Computed values

Cs3SmP2S8 (P21/c, monoclinic) by r2SCAN+rVV10 → Pugh's ratio B/G 1.97, longitudinal sound velocity 3.16 km/s, transverse sound velocity 1.74 km/s, average speed of sound 1.94 km/s, Debye temperature θ_D 189 K, minimum lattice contribution to the thermal conductivity 0.40 W m-1 K-1
intermetallic Pr2Co2Al (Immm, orthorhombic) by DFT-r2SCAN → average Bader charge of Pr 1.18 e, average Bader charge of Co -1.27 e, average Bader charge of Al 0.18 e
MgNiGeO4 (Imma, orthorhombic) by r2SCAN+U shifted to the HSE06 gap → RI (long-wavelength limit) 1.87, ion-clamped dielectric constant 3.49, refractive index n (λ = 589 nm) 1.90, Δn(λ → ∞) 0.017, optical birefringence at 589 nm 0.020, constringence 40
Sr2Cu6ZnAl (C2/m) by DFT-r2SCAN → d_NN(Cu–Cu) 2.43 Å, first-neighbor distance r(Cu–Al) 2.44 Å, first-neighbor distance r(Cu–Zn) 2.46 Å, first-neighbor distance r(Sr–Cu) 3.14 Å
intermetallic LaCuGa3 (I4mm, tetragonal) by DFT-r2SCAN → La 5d PDOS at E_F (states/eV/La atom) 0.51, La 4f PDOS at E_F (states/eV/La atom) 0.080, Cu 3d PDOS at E_F (states/eV/Cu atom) 0.082, Ga 4s PDOS at E_F (states/eV/Ga atom) 0.037, Ga 4p PDOS at E_F (states/eV/Ga atom) 0.22
CaVMoO6 (calcium vanadium molybdenum oxide) (Cc, monoclinic) by r2SCAN+U → effective hole mass along a direction 8° from the a axis 17 mₑ, m*_h,b 34 mₑ
NaTmMgCl6 (sodium thulium magnesium chloride) (P-31c, trigonal) by r2SCAN+rVV10 → valence-band separation E_v1 − E_v2 0.01 eV
GeTeSe (Immm, orthorhombic) by DFT-HSE06 → theoretical E_g 0.00 eV